Calculated properties

r2SCAN+rVV10 run on α-cristobalite SiO2(101) with 4.9 single Si-OH groups per nm², reaction O-H* + O-SiCl3* → (O)2SiCl2* + HCl (later ligand exchange; following O-H* + SiCl4 → O-SiCl3* + HCl; the grafted Si is bonded to one O of the surface), surface cell area 1.63 nm² finished: E_ZPE(TS) − E_ZPE(initial state) = -0.07 eV, zero-point vibrational energy (ZPVE) correction to the reaction energy for forming the separated products = -0.11 eV